Computed values

## non-crystalline Si3N4 with 4.3 surface NH2 and 4.3 surface NH per square nanometer, bis(ethylcyclopentadienyl)ruthenium adsorbed on a full inhibitor layer of butanal (bound by butanal → C4H8O*; 0.9 per nm²), 1.16 nm² supercell
transition-state theory on ωB97M-V//r²SCAN+rVV10 results
remark: not checked against measurements; one patch of a glass that a learned potential made; the slab has a lower form; with estimated vibrations
activation energy for molecular desorption from the Arrhenius equation at 250 °C: 1.09 eV
log10(k_des/s⁻¹) for molecular desorption at 150 °C: 5.2
log10(k_des/s⁻¹) for molecular desorption at 250 °C: 7.7
log10(k_des/s⁻¹) for molecular desorption at 350 °C: 9.4

## amorphous SiO2 with 4.1 OH per nm², MoO2Br2 adsorbed on a full inhibitor layer of acetic acid (bound by AcOH + OH* → C2H3O2* + H2O; 3.4 per nm²), less one molecule per cell,, 1.45 nm² cell
transition-state theory on optB88-vdW//r²SCAN+rVV10 results
remark: not checked against measurements; one patch of a glass that a learned potential made; the slab has a lower form; with estimated vibrations
activation energy for molecular desorption from the Arrhenius equation at 400 °C: 0.85 eV
log10(k_des/s⁻¹) for molecular desorption at 250 °C: 9.5
log10(k_des/s⁻¹) for molecular desorption at 400 °C: 11.4
log10(k_des/s⁻¹) for molecular desorption at 550 °C: 12.5

## clean (110) surface of tungsten, tetraisopropoxohafnium adsorbed, 1.48 nm² supercell
transition-state theory on optB88-vdW//r²SCAN+rVV10 results
remark: not checked against measurements
activation energy for molecular desorption from the Arrhenius equation at 250 °C: 3.57 eV
log10(k_des/s⁻¹) for molecular desorption at 150 °C: -19.6
log10(k_des/s⁻¹) for molecular desorption at 250 °C: -11.4
log10(k_des/s⁻¹) for molecular desorption at 350 °C: -5.9
log10(k_des/s⁻¹) for molecular desorption at 450 °C: -2.0

## non-crystalline Al2O3 with 7.2 surface OH groups per square nanometer, tricarbonyl(cycloheptatriene)molybdenum adsorbed on a full inhibitor layer of butylphosphonic acid (bound by BuPO3H2 + OH* → PC4H10O3* + H2O; 5.4 per nm²), 1.11 nm² supercell
transition-state theory on rev-vdW-DF2//r²SCAN+rVV10 results
remark: not checked against measurements; one patch of a glass that a learned potential made; the reference layer relaxed to a lower form; the slab has a lower form; with estimated vibrations
activation energy for molecular desorption from the Arrhenius equation at 250 °C: 0.54 eV
log10(k_des/s⁻¹) for molecular desorption at 150 °C: 11.5
log10(k_des/s⁻¹) for molecular desorption at 250 °C: 12.8

## clean (0001) surface of ruthenium, bis(ethylcyclopentadienyl)ruthenium adsorbed on a full inhibitor layer of HCOOH (bound by HCOOH → CHO2* + ½ H2; 7.6 per nm²), 1.57 nm² supercell
transition-state theory on r²SCAN+rVV10 results
remark: not checked against measurements; with estimated vibrations
activation energy for molecular desorption from the Arrhenius equation at 250 °C: 0.80 eV
lg(A/s⁻¹) for desorption of the undissociated molecule, T = 250 °C: 18.2
log10(k_des/s⁻¹) for molecular desorption at 150 °C: 8.6
log10(k_des/s⁻¹) for molecular desorption at 250 °C: 10.5
log10(k_des/s⁻¹) for molecular desorption at 350 °C: 11.7

## bare TiN(100) surface, MoCl5 adsorbed on a full inhibitor layer of thiophene (bound by thiophene → C4H3S* + ½ H2; 3.9 per nm²), 1.78 nm² supercell
transition-state theory on optB88-vdW//r²SCAN+rVV10 results
remark: not checked against measurements; with estimated vibrations
activation energy for molecular desorption from the Arrhenius equation at 400 °C: 2.31 eV
log10(k_des/s⁻¹) for molecular desorption at 250 °C: -3.6
log10(k_des/s⁻¹) for molecular desorption at 400 °C: 1.4
log10(k_des/s⁻¹) for molecular desorption at 550 °C: 4.6

## non-crystalline HfO2 with 6.7 surface OH groups per square nanometer, bis(ethylcyclopentadienyl)ruthenium adsorbed on a full inhibitor layer of (dimethylamino)trimethylsilane (bound by SiMe3(NMe2) + H* → SiC3H9* + C2H7N; 2.5 per nm²), 1.19 nm² supercell
transition-state theory on rev-vdW-DF2//r²SCAN+rVV10 results
remark: not checked against measurements; one patch of a glass that a learned potential made; with estimated vibrations
activation energy for molecular desorption from the Arrhenius equation at 250 °C: 0.66 eV
log10(k_des/s⁻¹) for molecular desorption at 150 °C: 10.3
log10(k_des/s⁻¹) for molecular desorption at 250 °C: 11.9
log10(k_des/s⁻¹) for molecular desorption at 350 °C: 12.9

## clean (110) surface of molybdenum, MoCl5 adsorbed on a full inhibitor layer of pyrrole (bound by pyrrole → C4H4N* + ½ H2; 4.6 per nm²), 1.54 nm² supercell
transition-state theory on rev-vdW-DF2//r²SCAN+rVV10 results
remark: not checked against measurements; each molecule is taken to wait as the bound ion; the adsorbed precursor is ionized, so this holds only at about one per cell; with estimated vibrations
activation energy for molecular desorption from the Arrhenius equation at 400 °C: 1.70 eV
log10(k_des/s⁻¹) for molecular desorption at 250 °C: 0.4
log10(k_des/s⁻¹) for molecular desorption at 400 °C: 4.1
log10(k_des/s⁻¹) for molecular desorption at 550 °C: 6.4

## clean (111) surface of copper, SiH2I2 adsorbed, 0.88 nm² supercell
transition-state theory on r²SCAN+rVV10 results
remark: the adsorbed molecule has a nearly broken bond
activation energy for molecular desorption from the Arrhenius equation at 250 °C: 2.47 eV
lg(A/s⁻¹) for desorption of the undissociated molecule, T = 250 °C: 16.5
log10(k_des/s⁻¹) for molecular desorption at 150 °C: -12.9
log10(k_des/s⁻¹) for molecular desorption at 250 °C: -7.3
log10(k_des/s⁻¹) for molecular desorption at 350 °C: -3.5
log10(k_des/s⁻¹) for molecular desorption at 450 °C: -0.7